Computed values

Crystal  Case  Theory  Remark  Transition level above valence band of InAs (-1/-3) [eV]  Transition level above valence band of InAs (-2/-3) [eV]
As monovacancy near the interface of Al$_2$O$_3$-capped, In-terminated InAs(001)  5.1 Å deep in InAs, measured from interface 1 (upper cation-terminated (001) face of InAs against Al$_2$O$_3$), 4 In neighbours  TASK  one site in one model; one charge is only metastable; the defect moves or rebonds away from this site; the same calculation in HSE06 missed its lab check  1.01  0.86